DFT results

Be2Ge2PAs3 (space group C2, no. 5), Sn dopant on a Ge site (Sn_{Ge}), on 1 of 8 sublattice sites by PET-OMAD-S (machine-learned potential) → substitution energy E_sub 0.16 eV
B-divanadium pentoxide, Rh dopant on a vanadium site (Rh_{V}), on 1 of 8 sublattice sites by SCAN+rVV10 (remark: doubtful: it includes the strain energy of another functional's geometry) → substitution energy E_sub 6.79 eV